DFT results

According to r2SCAN+rVV10, the reaction ZrBr2* + F* + SiBr4(g) → ZrBr3* + SiFBr3(g) at a top Zr atom (originally bonded to 6 F) on β-ZrF$_{4}$ ($\bar{1}$11) surface (surface area of 1.80 nm² per cell) (remark: not checked against measurements; a state may be metastable) has a ΔE$_{uptake}$ of the ligand of -0.06 eV.
According to PBE0-D3(BJ)//ωB97X-D3(BJ), the gas-phase dissociative ionization e⁻ + CuCp(NMe3) → Cu(NMe3)⁺ + Cp + 2 e⁻ (remark: not checked against measurements) has a reaction threshold energy from thermochemistry at 0 K of 8.73 eV.
At the harmonic transition-state theory on optB88-vdW//rev-vdW-DF2 level, the reaction Co(CH2CHCH2)* → Co(CH2CHCH)* + H* on Co/Si-terminated CoSi(100) (remark: the same calculation in rev-vdW-DF2 missed its lab check on barriers) shows a log₁₀ of the forward rate constant k$_{f}$ (s⁻¹) at 200 °C of 5.7, a log₁₀ of the forward rate constant k$_{f}$ (s⁻¹) at 300 °C of 6.9, a log₁₀ of the forward rate constant k$_{f}$ (s⁻¹) at 400 °C of 7.8 and a lg(k$_{rev}$/s⁻¹) at 300 °C, site-normalised, unit coverages of 11.0.
At the hybrid DFT (HSE06) level, P on Si's site next to interstitial N in 4H-SiC in P63mc (4H polytype, charge +1, spin 1/2, on the quasi-cubic site of Si, about C1 symmetry, nucleus: Si with 4 C at 1.82 to 1.89 Å, 1.82 Å from the atom with the most spin) shows a net unpaired spin inside the atomic Voronoi polyhedron of 0.004 electrons, a spin-up minus spin-down s occupation in the atom's PAW sphere of -0.004 electrons, an integrated p spin density inside the atomic PAW sphere of -0.011 electrons and a d-orbital spin population in the atom's PAW sphere of 0.010 electrons.
At the DFT (PBEsol) level, copper segregated at the Mo(110)∥Ru(0001) coincidence interface (interfacial solute density of one atom per 1.05 nm², 15:16 surface cells in coincidence at 24.7°, ruthenium layer strained by 3% and 0.9%) (remark: the same calculation in r2SCAN missed its lab check; an idealized interface, with no sites tried inside the Ru) shows a Rice-Wang change in work of separation per solute atom, solute on the Ru fracture surface (negative if embrittling) of 0.07 eV.
According to rev-vdW-DF2, the band of the C-C stretch of CH bonded to two C (mixed with the bend of CH bonded to two C; skeletal bend at Si bonded to C and three O; the 3rd highest in wavenumber of 4 such; one mode per cell) at the reacting site after the step O-H* + SiPh(OMe)3 → O-SiPh(OMe)2* + MeOH on amorphous SiO$_{2}$ with 4.1 OH/nm² (in-plane cell area of 1.5 nm²) (remark: such values missed their lab check in r2SCAN+rVV10; one small patch, and a learned potential made the glass; the product may have lower forms) has a harmonic vibrational wavenumber ν̃ of 1294 cm-1.
At the r2SCAN+rVV10 level, an orthorhombic (Pca2_1) Hf$_{0.5}$Zr$_{0.5}$O$_{2}$(111) ferroelectric capacitor with Ru(0001) electrodes at zero bias (6 cation planes thick, ordered alloy, at -1% biaxial strain, hcp Ru strained to fit the film, abrupt single-domain model, polarization counted from cubic fluorite) (remark: not checked against measurements) shows a minimum principal strain of the electrode matched to the film (tensile positive) of -1.1 % and a highest eigenvalue of the in-plane strain tensor of the electrode matched to the film (tension positive) of 1.6 %.
At the r2SCAN+rVV10 on rev-vdW-DF2 geometries level, an ordered monolayer of the phosphonic acid C12H11O3P (R-PO(OH)2 → RPO3H* + ½ H2, R = biphenyl-4-yl) on bare W(110) (4.72 molecules per nm², 2 per cell) (remark: this kind of calculation missed its lab check; such changes were mostly too negative) shows a work function shift relative to the uncoated surface of -2.86 eV.
At the ωB97X-D3(BJ) level, the gas-phase silylation Mo(CH2CHCH2)Cp(CO)2 + SiH4 → Mo(SiH3)Cp(CO)2 + CH3CHCH2 shows a r(Mo–C) of the reacting bond in the first reactant of 2.20 Å, a MBO of the reacting Mo–C bond in reactant 1 of 1.98, an atomic charge of Mo in the first reactant from Hirshfeld population analysis of 0.38 e, an internuclear distance of the reacting H–Si bond in the second reactant of 1.48 Å and a Mayer bond index for the H-Si bond that reacts in the second reactant of 0.96.
At the r2SCAN+rVV10 level, an α-In2Se3-type monolayer of Ga2S3 (at -4% biaxial strain, in a form with sixfold metals and the middle anion centred (AbCaB), on the polar form's lattice) (remark: not checked against measurements) shows an energy relative to the polar form of 253.13 meV per 5-atom cell.
At the r2SCAN with a full core hole level, an O atom (neighbours Ga at 1.82 Å (which has 4 O), Zn at 2.04 Å (3 O), In at 2.10 Å (5 O); 2.38 Å from the defect) at an O vacancy (charge +2; the missing O was bonded to 2 In, 1 Ga and 1 Zn; nearest metals Zn at 1.8 Å, Ga at 2.5 Å, In at 2.6 Å, In at 2.7 Å and Zn at 3.5 Å) in In-Ga-Zn oxide (amorphous, 4:2:3 metal atomic ratio) (1 eV smearing, energy calibration from the experimental ZnO peak position) (remark: not checked against measurements; a learned potential made the glass; the structure isn't a minimum in HSE06) shows an O K-edge absorption intensity at the top of peak 1 of 3 (as a cross section) of 0.98 Mb, an O K-edge absorption cross section at the 2nd of 3 peaks of 0.87 Mb and an O K-edge absorption cross section at the 3rd of 3 peaks of 0.52 Mb.
At the RPBE//r2SCAN+rVV10 level, the reaction Si-H* + MoO2Cl2 → Si-MoO2Cl* + HCl (ligand exchange on a hydrogen-ended surface) on Si(110), with one H on each top Si atom (A = 1.25 nm² per surface cell) (remark: not checked against measurements) shows a reactant adsorption energy (negative if bound) of 0.21 eV, an energy of the separated products relative to the separated reactants of 1.21 eV, an E$_{rxn}$ with the gaseous product still adsorbed, relative to the separated reactants of 1.26 eV and an energy required to desorb the gaseous product of -0.05 eV.